When the etch step (*O)3SiCl + HF(g) → (*O)2SiClF + *OH (HF breaking the Si-O back bond) on amorphous SiO2 with 4.1 OH per nm² (at the Si that starts bonded to O at 1.61, O at 1.63, O at 1.64 and Cl at 2.01 Å, whose 1.64 Å bond breaks, 1.45 nm² cell) is calculated with transition-state theory on HSE06-D3(BJ)//r2SCAN+rVV10 with a CCSD(T) cluster correction (remark: r2SCAN+rVV10 missed its lab check on barriers; one patch of a glass that a learned potential made; one site of one small amorphous model; the surface is metastable, as it has a lower form), the log10(r/s⁻¹) for barrier crossing per vacant site from the gas at 1 Torr and 25 °C is -13.4, the log10(r/s⁻¹) for barrier crossing per vacant site from the gas at 1 Torr and 250 °C is -6.7, the log10(r/s⁻¹) for barrier crossing per vacant site from the gas at 1 Torr and 600 °C is -3.0, the log10 of the rate constant in s⁻¹ for reaction from the adsorbed state at 25 °C is -13.3, the log10 of the rate constant in s⁻¹ for reaction from the adsorbed state at 250 °C is -2.4 and the log10 of the rate constant in s⁻¹ for reaction from the adsorbed state at 600 °C is 3.4.

We ran transition-state theory on rev-vdW-DF2//r2SCAN+rVV10 on the reaction SiH2I2(g) → SiH2I* + I* (dissociative adsorption) at the two atoms of one dimer (bare Si and bare Si) on Cl/Si(001)-(2×1), Cl-covered everywhere but the reaction site (surface supercell of 2.36 nm²) (remark: r2SCAN+rVV10 missed its lab check on barriers) and found that its log10(rate/s⁻¹) per free site from the gas at 1 Torr, 800 °C is 3.9, its log10(rate/s⁻¹) per free site from the gas at 1 Torr, 1000 °C is 3.4, its log10 of the rate constant in s⁻¹ from the adsorbed state at 400 °C is 11.6, its log10 of the rate constant in s⁻¹ from the adsorbed state at 600 °C is 11.7, its log10 of the rate constant in s⁻¹ from the adsorbed state at 800 °C is 11.8 and its log10 of the rate constant in s⁻¹ from the adsorbed state at 1000 °C is 11.8.

We ran transition-state theory on RPBE//r2SCAN+rVV10 on the etch step (*Ge)(*Si)SiF2 + HF(g) → (*Si)SiF3 + *GeH (HF breaking the Si-Ge back bond; once the site has reacted with 1 HF) on Si0.5Ge0.5(100) (2×1) reconstruction with one H on each atom of the dimers (site with one Si initially bonded to two F (1.60, 1.60 Å), one Si (2.35 Å) and one Ge (2.38 Å), cell area 1.22 nm²) (remark: r2SCAN+rVV10 missed its lab check on barriers; one random arrangement of the alloy) and found that its log10(rate/s⁻¹) per free site, from the gas at 1 Torr and 25 °C is -21.3, its log10(rate/s⁻¹) per free site, from the gas at 1 Torr and 250 °C is -10.9 and its log10(rate/s⁻¹) per free site, from the gas at 1 Torr and 600 °C is -5.3.